First-principles data

Task: estimate the HSE06 result for orthorhombic Co4Sc2BCSi2 (Amm2).
Answer: theoretical band gap 0.0 eV

Task: estimate the r2SCAN result for trigonal AlGa5P3As3 (P3m1).
Answer: a 3.934 Å, length of lattice vector c 19.27 Å, mass density 4.458 g/cm^3 and average nearest-neighbor distance ⟨d_NN⟩ 2.394 Å

Q: What does r²SCAN-L give for hexagonal Nb4B2SnGe (P-6m2)?
A: The enthalpy of formation is -0.5 eV/atom.

Task: estimate the PBEsol result for monoclinic Bi2ScYO8 (P2).
Answer: transverse acoustic velocity v_T in polycrystalline form 2.349 km/s and Debye characteristic temperature from elastic data 331.0 K